the reaction CH2CHCHCH* + O* → CH2CHCCH* + OH* on Rh(100)
functional: harmonic transition-state theory on rev-vdW-DF2
remark: this method missed its lab check on barriers
log10 of the forward rate constant in s⁻¹ at 200 °C, per site at unit coverages: 0.7
log10 of the forward rate constant in s⁻¹ at 300 °C, per site at unit coverages: 2.8
log10 of the forward rate constant in s⁻¹ at 400 °C, per site at unit coverages: 4.3
log10 of the reverse rate coefficient in s⁻¹ per surface site at 300 °C, for unit coverages of the reacting species: -0.6

the reaction N2O* → N2* + O* on Mo(110) precovered with 2.3 (Cp) per nm², 1.75 nm² cell
functional: harmonic transition-state theory on rev-vdW-DF2
remark: this method missed its lab check on clean surfaces' barriers; an adsorbed state may be short-lived; it may split as it lands
log10 k_f(200 °C) in s⁻¹: 13.0
log10 k_f(300 °C) in s⁻¹: 13.0
log10 k_f(400 °C) in s⁻¹: 13.1

HCOOH* to HCO* + OH* conversion on an acac-precovered Ir(111) surface (3.1 acac per nm²), 1.61 nm² cell, acac: acetylacetonate
functional: harmonic transition-state theory on RPBE//rev-vdW-DF2
remark: the layer rearranges into a lower form than its reference; the layer has a lower arrangement that the search missed; counts from the reactant's rearranged layer; the top may be too high, as its layer is in a higher form than the reactant's; the search may have missed a lower arrangement of the layer
log10 k_f(200 °C) in s⁻¹: -13.5
log10 k_f(300 °C) in s⁻¹: -9.3
log10 k_f(400 °C) in s⁻¹: -6.3

the reaction Ru(cod)(CO)3* → Ru(CO)3* + cod* on Ru(0001) precovered with 7.5 CO per nm², 1.59 nm² cell, cod: 1,5-cyclooctadiene
functional: harmonic transition-state theory on r2SCAN+rVV10//rev-vdW-DF2
remark: the same calculation in rev-vdW-DF2 missed its lab check on clean surfaces' barriers; a ligand is bound by another atom than usual; only an estimate, as no saddle converged; may be too fast, as any rise to the separated fragments isn't counted
log10 k_f(200 °C) in s⁻¹: -12.2
log10 k_f(300 °C) in s⁻¹: -7.8
log10 k_f(400 °C) in s⁻¹: -4.8